Computed values

Crystal, Symmetry, Case, Method, Remark, Relative energy vs. P21/m ordering [meV/atom]
ordered MoS₀.₅Se₁.₅, "Pmn2₁, no. 31", -, r²SCAN+rVV10, doubtful: it includes the strain energy of another functional's geometry, 0.249
SbSeCl, "Pm, no. 6", -, HSE06+D3(BJ), doubtful: it includes the strain energy of another functional's geometry, 148.4
SbAsTe₃, "P1, no. 1", -, LDA, doubtful: it includes the strain energy of another functional's geometry, 7.148
BiSbSe3, Cm, -, PBEsol, -, -0.735
SnPTe₃, "Pm, no. 6", "Pm ordering, 50% unlike pairs", BEEF-vdW, doubtful: it includes the strain energy of another functional's geometry, 2.638
AgNCO, "Cm, no. 8", -, r²SCAN+D3(BJ), -, 34.05
TeAsI, "Pm, no. 6", "Pm ordering, 67% unlike pairs", LDA, doubtful: it includes the strain energy of another functional's geometry, 154.8